Compound & Symmetry & System & Method & Calculated band gap [eV] \\
\hline
monoclinic C7H10O5 & #4 & at 1.5 GPa & HSE06+D3(BJ) & 6.23 \\
tetragonal WPt6Sn & #123 & - & HSE06 & 0.00 \\